DFT results

Within DFT (r2SCAN), Na2TlNbO4 (I-42m) is found to have a volume per atom of 16.4 Å^3/atom.
Within r²SCAN+rVV10, CrCaF$_{6}$ (R$\bar{3}$) is found to have a max. atomic spin moment m$_{s}$ of 1.722 μ_B.
Within DFT (r2SCAN), GaCdPd$_{10}$As$_{2}$ (Pmmm) (biaxially strained by -1% in the (100) plane) is found to have a length of lattice vector a of 4.031 Å, a unit-cell edge length b of 6.915 Å, a c-axis length of 7.891 Å, a density ρ of 10.54 g/cm^3, a nearest-neighbor distance averaged over all atoms of 2.561 Å and a shortest Cd–neighbor distance in the first coordination shell of 2.819 Å.
Hg$_{2}$PbSTe$_{2}$ (P3m1) was studied in DFT (PBEsol), where its bulk modulus B equals 29 GPa.
NbZrInAl (P4mm) was studied in DFT (PBEsol) (remark: without LO-TO splitting), where its highest-frequency Γ mode without LO–TO splitting equals 329 1/cm.
Sc3VO6 (R3) was studied in DFT (PBEsol) (remark: doubtful: two programs disagree under PBEsol), where its optical constant k at λ = 589 nm equals 0.512 and its optical constant k at λ = 193 nm equals 1.346.
Within hybrid DFT (HSE06), Ruddlesden–Popper Nb$_{2}$SrLi$_{2}$O$_{7}$ (I4/mmm) (biaxially strained by +0.5% in the (001) plane) is found to have a calculated lowest direct bandgap of 3.496 eV, an energy difference ΔE with respect to the unstrained lattice of 0.581 meV per atom and a mean in-plane stress (negative in compression) of 1.730 GPa.
Within GAM, PbCdMg$_{3}$SeTe$_{4}$ (Cm) is found to have a static dielectric constant κ of 10.4.
Within rVV10, W2VS5Te (P3m1) (on the lattice of W2ZrS5Te) is found to have a bulk modulus B of 35 GPa.
GaCd$_{2}$AgSe$_{4}$ (Pm) was studied in LAK, where its calculated energy band gap equals 0.00 eV. Experimentally, GaCd2AgSe4 (phase not stated) has a band gap of 1.7 eV (293 K, approximate value).
Within PET-OMAD-S (machine-learned potential), PdZrSc$_{2}$ (P4/mmm) is found to have a lowest zone-centre optic mode frequency (negative when imaginary) of 110.6 1/cm.
Within r²SCAN+rVV10, NbRh2 (I4/mmm) (remark: doubtful: it includes the strain energy of another functional's geometry) is found to have an enthalpy of formation of -0.31 eV atom⁻¹.